First-principles data

Within r2SCAN+U, monoclinic Ca2MnO6V (P2_1/m) is found to have a b-axis electron effective mass of 1.0 m_0 and an effective mass of electrons in the [101] direction of 1.5 m_0. monoclinic F5Li3Ni3O3 (Cm) was studied in r2SCAN+U, where its b-axis electron effective mass equals 0.74 m_0, its electron effective mass along a direction 3° from [001] equals 2.2 m_0 and its conduction-band effective mass 3° off the bc-plane normal equals 37 m_0. orthorhombic BiF3 (Cmcm) was studied in DFT (r2SCAN), where its b-axis electron effective mass equals 0.77 m_0, its conduction-band effective mass along a equals 0.88 m_0 and its effective electron mass in the c direction equals 4.2 m_0. AlPSe (C2/m) was studied in r2SCAN+rVV10, where its b-axis electron effective mass equals 0.12 m_0, its electron effective mass me* at 20° to [101] equals 1.0 m_0 and its electron effective mass me* at 16° to [10−1] equals 1.6 m_0.